Calculated properties

CsZnAs in P-6m2, neutral Cs vacancy, 36-atom cell; r2SCAN meta-GGA; average outward displacement of the defect's nearest neighbors: -0.026 angstrom; maximum host-atom displacement: 0.187 angstrom
HgBaNaSb in #216, neutral vacant Ba site, calculated in a cell of 32 atoms; r2SCAN meta-GGA; average outward displacement of the defect's nearest neighbors: -0.560 angstrom; maximum host-atom displacement: 1.051 angstrom
HfMo2N3 in P6322, neutral Mo vacancy (site 2 of 2), 36-atom cell; r2SCAN meta-GGA; average outward displacement of the defect's nearest neighbors: 0.059 angstrom; maximum host-atom displacement: 0.233 angstrom
Lu2Si2O7 in #11, neutral vacant O site (site 5 of 5), calculated in a cell of 44 atoms; HSE06 hybrid DFT; average outward displacement of the defect's nearest neighbors: -0.158 angstrom; maximum host-atom displacement: 0.160 angstrom
MoBe12 in #139, neutral vacant Be site (10-fold site), calculated in a cell of 52 atoms; r2SCAN meta-GGA; average outward displacement of the defect's nearest neighbors: -0.027 angstrom; maximum host-atom displacement: 0.057 angstrom
Rh5Ba2Ge4 in #69, neutral vacant Rh site (site 1 of 3), calculated in a cell of 33 atoms; r2SCAN meta-GGA; average outward displacement of the defect's nearest neighbors: -0.077 angstrom; maximum host-atom displacement: 0.333 angstrom
SrCa3Zn2 in P4mm, neutral Sr vacancy, 24-atom cell; r2SCAN meta-GGA; average outward displacement of the defect's nearest neighbors: 0.029 angstrom; maximum host-atom displacement: 0.394 angstrom
NiCo3P4 in #6, neutral vacant Ni site, calculated in a cell of 32 atoms; r2SCAN meta-GGA; average outward displacement of the defect's nearest neighbors: -0.064 angstrom; maximum host-atom displacement: 0.200 angstrom
CdHgSe2 in I-42d, neutral Hg vacancy, 32-atom cell; r2SCAN meta-GGA; average outward displacement of the defect's nearest neighbors: -0.213 angstrom; maximum host-atom displacement: 0.220 angstrom
Mn6Ge2P in #189, neutral vacant Ge site, calculated in a cell of 27 atoms; r2SCAN meta-GGA; average outward displacement of the defect's nearest neighbors: -0.007 angstrom; maximum host-atom displacement: 0.104 angstrom
Bi5Ba8Te in #82, neutral Te antisite on the Bi site (site 2 of 2), calculated in a cell of 28 atoms; r2SCAN meta-GGA; average outward displacement of the defect's nearest neighbors: 0.029 angstrom; maximum host-atom displacement: 0.061 angstrom
Pd3La2Ge5 in #15, neutral vacant Ge site (site 1 of 3), calculated in a cell of 40 atoms; r2SCAN meta-GGA; average outward displacement of the defect's nearest neighbors: 0.058 angstrom; maximum host-atom displacement: 0.088 angstrom